Computed values

Ge2SeTe (R3m), +3% biaxial strain in the (0001) plane
functional: hybrid DFT (HSE06)
calculated band gap: 0.94 eV

Al₄ZnCdO₈ (R3m)
functional: DFT (LDA)
calculated band gap: 2.42 eV

PbRh₅ (P2/m)
functional: hybrid DFT (HSE06)
calculated band gap: 0.00 eV

BaAgSn3 (I4mm)
functional: vdW-DF
calculated band gap: 0.00 eV

Ag₅H₄F (R3̄m)
functional: HISS
calculated band gap: 1.11 eV

MnAuO₂ (C2/m), keeping the AgMnO₂ lattice
functional: hybrid DFT (HSE06)
calculated band gap: 1.11 eV

Mg₂SrO₃ (Immm)
functional: GW (G0W0 from PBEsol)
calculated band gap: 5.36 eV

Bi₇AsS₁₂ (Pm)
functional: DSH
calculated band gap: 1.77 eV